rev-vdW-DF2 gives Ti$_2$S$_4$Br$_3$Cl in P1 (remark: doubtful: it includes the strain energy of another functional's geometry) a formation energy of -1.24 eV per atom. PBEsol predicts that MgLaCuP$_2$ in P3m1 (-2.4% biaxial strain in the (11-20) plane, other dimensions held) (remark: doubtful) has a mean electronic relative permittivity of 14.88 and a long-wavelength refractive index (mean over directions) of 3.858. r2SCAN predicts that W$_3$VSe$_4$Te$_4$ in Pmm2 (remark: doubtful: it includes the strain energy of another functional's geometry) has a formation energy of -0.38 eV per atom. rVV10 predicts that TeOF$_2$ in Pca2$_1$ has a lowest optical phonon at the zone centre (negative if imaginary) of 40.48 cm⁻¹. PBEsol gives Sc3Sb2S in Immm (on the lattice of Sc3As2S) a density of states within about 0.2 eV of the Fermi level of 0.334 states/eV per atom. mBEEF predicts that InZrTe in P4/nmm has a density of states within about 0.2 eV of the Fermi level of 0.705 states/eV per atom. PBEsol gives Li2CaMgBr5Cl in P1 a static dielectric constant of 9.0. PBEsol gives Zr$_2$VMo$_3$N$_6$ in P312 a volume of 10.3 Å³ per atom. r2SCAN predicts that LaMn$_2$AlGaB in P4mm has a density of states within about 0.2 eV of the Fermi level of 0.454 states/eV per atom, a spin polarisation near the Fermi level of 42.74 % and a largest spin moment on one atom of 2.817 μB. WC predicts that ScCu$_5$ in P6/mmm has a volume of 13.7 Å³ per atom. PET-OMAD-S (machine-learned potential) predicts that chalcopyrite BeSnP$_2$ has a shear modulus (Hill average) of 44.09 GPa, a Young's modulus (Hill average) of 110.8 GPa, an elastic constant C11 of 116.2 GPa, an elastic constant C12 of 56.24 GPa, an elastic constant C13 of 54.85 GPa and an elastic constant C33 of 119.2 GPa. r2SCAN predicts that RuGe$_2$ in C2/m (+1% uniaxial strain along [100], other dimensions held) has a lowest optical phonon at the zone centre (negative if imaginary) of 121.7 cm⁻¹. r²SCAN-L gives CaAu5 in F-43m a density of states within about 0.4 eV of the Fermi level of 0.346 states/eV per atom. GFN1-xTB (tight binding) gives WC-type ZrSe a volume of 22.3 Å³ per atom. PBEsol predicts that YCu$_2$Al$_3$ in P6/mmm has a lowest optical phonon at the zone centre (negative if imaginary) of 123.1 cm⁻¹. HSE06 predicts that Ag$_2$POF$_5$ in Imm2 has a formation energy of -1.91 eV per atom. OFR2 gives Sc$_2$SiTe in R$\bar{3}$m a density of states within about 0.4 eV of the Fermi level of 0.219 states/eV per atom. LDA predicts that cubic Zr2C in Fd-3m has a density of states within about 0.4 eV of the Fermi level of 0.481 states/eV per atom. GW (G0W0@HSE06) gives RbLiCdS$_2$ in I$\bar{4}$m2 a computed smallest direct gap of 3.748 eV. LAK predicts that CoNi$_2$Zn$_3$ in P4/mmm has a computed band gap of 0.00 eV. rSCAN gives NbW in Fd$\bar{3}$m (-2% uniaxial strain along [001]) a volume of 16.6 Å³ per atom. vdW-DF-cx predicts that sodium indate (NaInO$_2$) in P6$_3$/mmc has a volume of 12.9 Å³ per atom. HSE06 predicts that CaC2-II in C2/c has a computed band gap of 3.30 eV. PBEsol predicts that Sn3Si4C3 in R3m (+3% biaxial strain in the (0001) plane) (remark: without LO-TO splitting) has a highest zone-center phonon frequency of 843 cm⁻¹.